{"compound": "NiPd", "space_group": "P-6m2, No. 187", "method": "DFT (PBE)", "net magnetization [μB per atom]": 0.53}
{"compound": "ZrSe2", "space_group": "P42/nmc, No. 137", "method": "DFT (PBE)", "remark": "without LO-TO splitting", "top zone-centre optical mode [1/cm]": 223}
{"compound": "PtAgCuAl", "space_group": "Pmmm", "system": "+1% uniaxial strain along [010], other dimensions held", "method": "MACE-MPA-0 (machine-learned potential)", "elastic strain energy [meV atom⁻¹]": 0.996, "applied uniaxial stress (σ > 0 for tension) [GPa]": 2.161}
{"compound": "VPt3Te8", "space_group": "P2/m", "method": "PBE+D3(BJ)", "mass density [g cm⁻³]": 9.361, "mean nearest-neighbour (NN) spacing [Å]": 2.698, "unit-cell edge length a [Å]": 5.286, "unit cell dimension b [Å]": 3.981, "c-axis lattice parameter [Å]": 13.97, "lattice parameter β (conventional cell) [°]": 90.27}